* clean Mo(110), reaction MoO2Cl2 → MoOCl2* + O* at a full inhibitor layer of (dimethylamino)dimethyl(octyl)silane (bound by SiMe2(nOct)(NMe2) → SiC12H28N* + ½ H2; 2.6 per nm²), 1.54 nm² supercell, gas pressure 10 Pa: transition-state theory on optB88-vdW//r2SCAN+rVV10 (remark: not checked against measurements; from a constrained structure, not a true saddle; the adsorbed precursor is ionized, so this holds only at about one per cell; the top may be a constrained point on the way into the layer; with estimated vibrations) Arrhenius activation energy of the reaction from the adsorbed state (400 °C) 0.87 eV, log10 of the rate constant of the reaction from the adsorbed state in s⁻¹ (400 °C) 5.3
* a-HfO2 (6.7 OH/nm²), reaction O-[C3H9Si]* + ZrCl4 → O-ZrCl3* + [C3H9Si]Cl at a full inhibitor layer of (dimethylamino)trimethylsilane (bound by SiMe3(NMe2) + H* → SiC3H9* + C2H7N; 2.5 per nm²), less one molecule per cell,, supercell area of 1.19 nm²: HSE06-D3(BJ)//r2SCAN+rVV10 (remark: not checked against measurements; one patch of a glass that a learned potential made) transition-state energy (relative to the separated reactants) -0.15 eV, activation barrier (from the adsorbed state) 2.32 eV, reaction energy (from the separated reactants to the adsorbed products) -1.29 eV, reaction energy (from the separated reactants to the separated products) -0.66 eV